r2SCAN predicts that Pb15TcO16 (I4mm) (remark: the magnetic order is undecided) has a max. atomic moment of 1.77 Bohr magnetons, a μ_0M_s of 0.05 T and an E(lowest non-FM order) − E(FM) of 0.0 meV per magnetic atom.

r2SCAN predicts that the (0001) NaZr<sub>2</sub>N<sub>3</sub> surface (No. 164) has an ionization potential (IP) of 1.44 eV.